intermetallic FeCo₈ [No. 139] was studied in rMS-RPBEl, where its net moment equals 1.8 μB/atom.
Within DFT (PBEsol), NdIrSb (neodymium iridium antimonide) [No. 109] is found to have a net moment of 1.0 μB/atom.
CuAgBiF₈ (copper silver bismuth fluoride) [No. 8] ([100] axis strained uniaxially by -2.25%) was studied in v2-sregTM, where its net moment equals 0.1 μB/atom.
GdScCu4 [P21/m] was studied in DFT (PBEsol), where its net moment equals 1.2 μB/atom.
TaV2MoO6 [R3] (-1.6% biaxial strain in the (0001) plane) was studied in DFT (PBEsol) (remark: doubtful: the cells may differ in a second way, such as a distortion that only some of them made, so their differences needn't come from the stated change), where its net moment equals 0.3 μB/atom.
Pu₅Si₃ (plutonium silicide) [No. 140] was studied in LDA (VWN), where its net moment equals 3.4 μB/atom.
Within hybrid DFT (HSE06), Fe3Si [Fm-3m] (+1.2% uniaxial strain along [001]) is found to have a net moment of 2.0 μB/atom. In experiments on unstrained Fe3Si (D0_3, Fm-3m), the saturation moment per atom is 1.15 μB (polycrystal, 300 K, MPMS magnetometry).
Ca₂V₃O₈ (calcium vanadium oxide) [No. 12] was studied in DFT (PBEsol) (remark: doubtful: a reported test of magnetic order or of stability may not show what is said of it), where its net moment equals 0.1 μB/atom.
Within DFT (r2SCAN), NiPt2Cu4 [R3m] is found to have a net moment of 0.2 μB/atom.
Within BEEF-vdW, MgNiGaO₄ (magnesium nickel gallium oxide) [No. 74] ((100) in-plane biaxial strain of +0.5%) is found to have a net moment of 0.1 μB/atom.
intermetallic Co₅In₂Ni [No. 160] ((101̄0) in-plane biaxial strain of +1%) was studied in hybrid DFT (HSE06), where its net moment equals 1.3 μB/atom.
Within optB88-vdW, intermetallic InFeRh₄Al₂ [No. 123] (remark: not the ground state) is found to have a net moment of 0.5 μB/atom.
Fe₅BGe₂ [No. 140] was studied in DFT (PBEsol), where its net moment equals 1.2 μB/atom.
Within DFT (r2SCAN), Fe5Co6Ga [Immm] is found to have a net moment of 2.1 μB/atom.
Within DFT (PBEsol), V2CoNi2Si4 [P3m1] is found to have a net moment of 0.2 μB/atom.
intermetallic Mn₄CoRh₇Al₄ [No. 215] was studied in DFT (r2SCAN), where its net moment equals 1.1 μB/atom.